When Co at the Ni position (site 1 of 3) in platinum nickel silicide Pt5Ni3Si8 (Pm, no. 6) (1 out of 6) is calculated with DFT (r2SCAN), the near-Fermi-level density of states (DOS, window half-width ≈ 0.4 eV) is 0.246 states/eV per atom.

We ran hybrid DFT (HSE06) on the (110) surface of BiLaO2Se (P21/m, no. 11) (10.3 Å thick) and found that its surface energy is 0.52 J m-2.

We ran DFT (r2SCAN) on the (100) surface of ordered SnS0.2Se0.8 (I4/mmm, no. 139) (6.3 Å thick) and found that its surface energy is 0.45 J m-2.

When the (11-20) surface of NiAs-type AlP (P63/mmc) (8.9 Å film) is calculated with DFT (r2SCAN), the near-Fermi-level density of states (DOS, window half-width ≈ 0.4 eV) is 0.183 states/eV per atom.

We ran DFT (r2SCAN) on intermetallic FeCoNi3 (Cmcm, no. 63) and found that its magnetic moment is 1.38 μ_B/atom.

We ran DFT (r2SCAN) on a (100) slab of intermetallic ScHfSn (~8 Å slab cut parallel to the {110} planes of the tetragonal parent structure) and found that its calculated Eg is 0.00 eV.

When Te at the Cl position (18-fold site) in Ba7F12Cl2 (P-6, no. 174) (1 out of 4) is calculated with DFT (PBEsol), the total spin magnetic moment of the cell is 1 Bohr magnetons and the largest atomic spin magnetic moment is 0.703 Bohr magnetons.

We ran hybrid DFT (HSE06) on the (100) surface of barium copper antimonide BaCu2Sb2 (P4/nmm, no. 129) (4.6 Å thick) and found that its calculated Eg is 0.00 eV.

When intermetallic ScZnGa5 (P4/mmm, no. 123) is calculated with TM, the near-Fermi-level density of states (DOS, window half-width ≈ 0.4 eV) is 0.354 states/eV per atom.

When the cobalt hafnium zirconium silicide Co6HfZr2Si6 (Fmmm, no. 69) is calculated with hybrid DFT (HSE06), the near-Fermi-level density of states (DOS, window half-width ≈ 0.4 eV) is 0.295 states/eV per atom.

When AlInTe2S (Cm, no. 8) is calculated with r²SCAN+D3(BJ)-ATM, the calculated Eg is 0.79 eV.

When A15 Mo3Pt (Pm-3n) is calculated with SOGGA, the near-Fermi-level density of states (DOS, window half-width ≈ 0.4 eV) is 0.945 states/eV per atom.